Simulation summary

formula	symmetry	case	experimental value	theory	remark	εs
monoclinic In2GaAlSe4	C2	-	-	PBEsol	-	26.3
LaNaOS	P4/nmm	-	-	PBEsol	-	21.2
tetragonal HfTiSi2S8	I-4m2	-2.25% strain applied along the [100] axis	-	r²SCAN	-	17.6
hexagonal LuCuO2	P6_3/mmc	under biaxial strain of -0.5% in the (10-10) plane	-	PBEsol	-	11.2
hexagonal WN2	P6_422	-	-	PBEsol	doubtful	23.2
tetragonal Rb2Na2SeTe	P4mm	-	-	r²SCAN	-	8.0
tetragonal MgCdZn2Te4	I-42m	-	-	r²SCAN	-	9.8
Ba2CaSe3	P-3m1	-	-	PBEsol	-	13.4
cubic perovskite SrSiO3	-	at 5 GPa	SrSiO3 (C2/c) at ambient pressure: static permittivity 7 (approximate value)	SG4	-	17.0
Mg2BrI3	Pm	-	-	LDA	-	7.3
rhombohedral Bi6WO12	R-3	+4.5% shear, axes [1-100] and [11-20]	-	PBEsol	-	59.3
rhombohedral MgCdO2	R3m	at 4 GPa	-	r²SCAN	doubtful	7.4
BeZn4STe4	I-4	-	-	r²SCAN	-	9.9
monoclinic LuInTa2O8	Cm	-	-	PBEsol	-	16.5
tetragonal Al2CO	I-42d	-	-	PBEsol	-	11.5
β-Ga2O3	C2/m	under biaxial strain of +3% in the (010) plane	unstrained Ga2O3 (β, monoclinic, C2/m): static permittivity 10	r²SCAN	-	11.6
rhombohedral CsIBr6	R-3m	lattice parameters set to CsICl6 values	-	PBEsol	doubtful	19.3
rhombohedral LaRhF6	R-3	-	-	r²SCAN	doubtful: it relaxed to a cell whose proportions differ from the given one's by over 8%	7.2
ZnZrF6	R-3	+1.6% uniaxial strain along [0001], other dimensions held	-	r²SCAN	-	7.3
triclinic Li2V2SeS5	P1	-	-	PBEsol	doubtful: it relaxed to a cell whose proportions differ from the given one's by over 8%	10.8
monoclinic CaPtAs2O8	C2/m	under biaxial strain of +2% in the (001) plane	-	r²SCAN	-	11.2
rhombohedral CdZn4S5	R3m	-	-	PBEsol	-	9.3
monoclinic Mg5S3Se2	Cm	under biaxial strain of +1.2% in the (001) plane	-	r²SCAN	-	6.5
rhombohedral BaSrHf2O6	R3	-	-	PBEsol	-	13.9
cubic LiScC	F-43m	-	-	PBEsol	doubtful	18.7
triclinic In2P2S2Te5Se	P1	-0.5% strain applied along the [010] axis	-	PBEsol	doubtful	19.4
tetragonal Mg2CdZnO4	I-42m	under biaxial strain of +0.8% in the (001) plane	-	PBEsol	-	8.1
cubic BiYF6	Fm-3m	-	-	r2SCAN+D3(BJ)-ATM	-	7.4
monoclinic CdSnO3	P2_1/m	-2.25% strain applied along the [010] axis	-	r2SCAN+D3(BJ)	-	9.2
monoclinic KNaHOCl	Pm	-	-	PBEsol	-	6.9
orthorhombic AlGa3Si2O10	Pnn2	-	-	PBEsol	-	8.5
rhombohedral AgLaO2	R-3m	-	-	PBEsol	-	11.9